{"compound": "clean Pt(111) surface", "system": "surface Pt atom (bonded to H and 9 Pt; 0.1 Å above the adsorbate-free surface's top heavy atom) beside the adsorbed product of the step NH2* → NH* + H* (earlier: NH2 is adsorbed alone), at a coverage of 0.94/nm²", "method": "RPBE ΔSCF on r²SCAN+rVV10 geometries", "remark": "the program warned about the relaxation's electronic state; the product may have lower forms", "Pt 4f7/2 binding energy (referenced to the Fermi level, calibrated to one measured line) [eV]": 71.53, "Pt 4f7/2 binding energy shift relative to the substrate peak [eV]": 0.47}